{"formula": "(100)-oriented Si slab with a 2×1 reconstruction and every dimer atom singly terminated by F", "case": "one impact of a neutral 35 eV Ar atom, incident along the normal, aimed at a point 0.1 Å from the highest Si atom, on a line that passes 0.59 Å from F 1.5 Å above the top and 0.10 Å from Si at the top, slab at 0 K, depths below the host's highest atom, negative above it", "xc": "r²SCAN molecular dynamics", "remark": "one trajectory, not a mean", "E_kin,proj(t = 1 fs) [eV]": 35.01, "E_kin,proj(t = 6 fs) [eV]": 34.88, "E_kin,proj(t = 11 fs) [eV]": 33.12, "E_kin,proj(t = 16.4 fs) [eV]": 22.82, "E_kin,proj(t = 19 fs) [eV]": 16.35, "E_kin,proj(t = 23.9 fs) [eV]": 10.70}
{"formula": "bare W(100)", "case": "one impact of a neutral 15 eV He atom, incident along the normal, on a line that passes 1.41 Å from W at the top and 1.74 Å from W at the top, slab at 0 K, depths below the host's highest atom, negative above it", "xc": "r²SCAN molecular dynamics", "remark": "one trajectory, not a mean", "E_kin,proj(t = 0.5 fs) [eV]": 14.94, "E_kin,proj(t = 2.9 fs) [eV]": 14.81, "E_kin,proj(t = 5.4 fs) [eV]": 14.44, "E_kin,proj(t = 7.8 fs) [eV]": 13.54, "E_kin,proj(t = 10.5 fs) [eV]": 11.01, "E_kin,proj(t = 13.5 fs) [eV]": 8.51}